| compound | symmetry | case | theory | result |
|---|---|---|---|---|
| GaP | - | Te–O defect pair (Te_P–O_P) | DFT-HSE06 | Eb for EF at the VBM (isolated defects minus complex) -0.16 eV |
| InGa7As8 | F-43m | Mg on In's site | r2SCAN with HSE06 band edges | E(1−/0) - E_VBM 0.03 eV; E_CBM - E(1−/0) 1.02 eV |